Computed values

Formula, Symmetry, Case, Method, Remark, Mean electron mass [m_e], observed
SnGeS2, P4/nmm, -, rev-vdW-DF2, doubtful: the gap is so narrow that the bands may be inverted, 0.31, -
Li16Sb2N8O, R-3, at a pressure of 6 GPa, PBE+D3, doubtful, 0.48, -
zinc-blende GaP, F-43m, +1.5% shear strain between [110] and [001], PBEsol+D3(BJ), doubtful, 0.32, unstrained GaP (F-43m): electron mass 0.35 m_e (298 K)
Pb5STe4, I4/mmm, at a pressure of 1.5 GPa, GGA-PBE, -, 0.18, -
Sr2ZrSnO6, Amm2, -, DFT-LDA, -, 0.32, -
SrSnS3, R3m, -, DFT-LDA, -, 0.25, -
Zr3SiO8, Immm, -, SCAN, -, 1.31, -
Bi3SbS3Te3, R3m, under uniaxial strain of +2% in the [1-100] direction, r2SCAN meta-GGA, -, 0.56, -
Pb2ZnF6, I4/mmm, at 7.5 GPa, r²SCAN+rVV10, -, 0.81, -
ZnIn2O4, Fd-3m, on the lattice of ZnGa2O4, GGA-PBEsol, -, 0.23, -
half-Heusler TaFeSb, F-43m, under uniaxial strain of +1.5% in the [110] direction, GGA-PBE, doubtful, 0.35, -
TiMoN2O2, C2/m, -0.5% equibiaxial strain in (010), GLLB-SC, -, 1.23, -
In2SeS, -, atomically thin sheet, DFT-LDA, -, 0.20, -
Sc2Ge2S5, P-3m1, -, rVV10, -, 0.38, -
Cd2Zn2S3Se, P3m1, -, GLLB-SC, -, 0.16, -
Sr2MgWO6, I4/m, "-3% biaxial strain in the (001) plane, other dimensions held", GGA-PBEsol, -, 1.19, -